Computed values

[r²SCAN] Ti2CuZn3 (Pmm2) (remark: metallic, and in good metals electrons carry most of the heat): bulk/shear modulus ratio = 1.65, longitudinal wave speed cL = 5.69 km s⁻¹, shear sound velocity = 3.29 km s⁻¹, average sound speed v_avg = 3.66 km s⁻¹, Debye temperature (ΘD) = 446 K, κph,min = 1.1 W m⁻¹ K⁻¹
[r²SCAN] Hf4TaC5 (R-3m) (remark: metallic, and in good metals electrons carry most of the heat): bulk/shear modulus ratio = 1.26, longitudinal wave speed cL = 6.46 km s⁻¹, shear sound velocity = 4.01 km s⁻¹, average sound speed v_avg = 4.42 km s⁻¹, Debye temperature (ΘD) = 572 K, κph,min = 1.5 W m⁻¹ K⁻¹
[r²SCAN] In2S3 (C2/m): bulk/shear modulus ratio = 2.71, longitudinal wave speed cL = 4.47 km s⁻¹, shear sound velocity = 2.23 km s⁻¹, average sound speed v_avg = 2.50 km s⁻¹, Debye temperature (ΘD) = 258 K, κph,min = 0.60 W m⁻¹ K⁻¹
[r²SCAN] PbGaO(BO3) (Pnma): bulk/shear modulus ratio = 1.91, longitudinal wave speed cL = 4.42 km s⁻¹, shear sound velocity = 2.45 km s⁻¹, average sound speed v_avg = 2.73 km s⁻¹, Debye temperature (ΘD) = 353 K, κph,min = 0.97 W m⁻¹ K⁻¹
[r²SCAN] D0c Pt3Al (remark: metallic, and in good metals electrons carry most of the heat): bulk/shear modulus ratio = 3.19, longitudinal wave speed cL = 4.45 km s⁻¹, shear sound velocity = 2.09 km s⁻¹, average sound speed v_avg = 2.35 km s⁻¹, Debye temperature (ΘD) = 286 K, κph,min = 0.80 W m⁻¹ K⁻¹
[r²SCAN] Ba2Mg2CuP3 (P6_3/mmc): bulk/shear modulus ratio = 1.44, longitudinal wave speed cL = 5.22 km s⁻¹, shear sound velocity = 3.13 km s⁻¹, average sound speed v_avg = 3.46 km s⁻¹, Debye temperature (ΘD) = 355 K, κph,min = 0.76 W m⁻¹ K⁻¹
[r²SCAN] SrMg2Ni9 (R-3m) (remark: metallic, and in good metals electrons carry most of the heat): bulk/shear modulus ratio = 2.07, longitudinal wave speed cL = 5.59 km s⁻¹, shear sound velocity = 3.03 km s⁻¹, average sound speed v_avg = 3.38 km s⁻¹, Debye temperature (ΘD) = 424 K, κph,min = 1.1 W m⁻¹ K⁻¹
[r²SCAN] Ta2NiP (P2_1/m) (remark: metallic, and in good metals electrons carry most of the heat): bulk/shear modulus ratio = 1.91, longitudinal wave speed cL = 5.66 km s⁻¹, shear sound velocity = 3.15 km s⁻¹, average sound speed v_avg = 3.51 km s⁻¹, Debye temperature (ΘD) = 431 K, κph,min = 1.1 W m⁻¹ K⁻¹
[r²SCAN] PdCuAu6 (P4/mmm) (remark: metallic, and in good metals electrons carry most of the heat): bulk/shear modulus ratio = 6.02, longitudinal wave speed cL = 3.37 km s⁻¹, shear sound velocity = 1.24 km s⁻¹, average sound speed v_avg = 1.41 km s⁻¹, Debye temperature (ΘD) = 165 K, κph,min = 0.50 W m⁻¹ K⁻¹
[r²SCAN] Fe2Ru4GaAl (P4/mmm) (remark: metallic, and in good metals electrons carry most of the heat): bulk/shear modulus ratio = 1.87, longitudinal wave speed cL = 6.43 km s⁻¹, shear sound velocity = 3.59 km s⁻¹, average sound speed v_avg = 4.00 km s⁻¹, Debye temperature (ΘD) = 505 K, κph,min = 1.4 W m⁻¹ K⁻¹
[r²SCAN] ScAu2Ga (P6_3/mmc) (remark: metallic, and in good metals electrons carry most of the heat): bulk/shear modulus ratio = 2.70, longitudinal wave speed cL = 4.02 km s⁻¹, shear sound velocity = 2.00 km s⁻¹, average sound speed v_avg = 2.24 km s⁻¹, Debye temperature (ΘD) = 253 K, κph,min = 0.64 W m⁻¹ K⁻¹
[r²SCAN] Cr4SnS8 (F-43m): bulk/shear modulus ratio = 1.83, longitudinal wave speed cL = 5.25 km s⁻¹, shear sound velocity = 2.95 km s⁻¹, average sound speed v_avg = 3.28 km s⁻¹, Debye temperature (ΘD) = 362 K, κph,min = 0.85 W m⁻¹ K⁻¹